DFT results

Formula, System, Theory, Remark, Arrhenius activation energy of molecular desorption (250 °C) [eV], Log10 of the rate constant of molecular desorption in s⁻¹ (150 °C), Log10 of the rate constant of molecular desorption in s⁻¹ (250 °C), Log10 of the rate constant of molecular desorption in s⁻¹ (350 °C)
a-SiO2 with a surface OH coverage of 4.1 per nm², "RuO4 adsorbed on a full inhibitor layer of trimethoxy(phenyl)silane (bound by SiPh(OMe)3 + H* → SiC8H11O2* + CH4O; 2.1 per nm²), less one molecule per cell,, lateral cell area: 1.45 nm²", transition-state theory on HSE06-D3(BJ)//r²SCAN+rVV10, not checked against measurements; one patch of a glass that a learned potential made; the reference layer relaxed to a lower form; the slab has a lower form; with estimated vibrations, 0.56, 8.7, 10.0, 10.9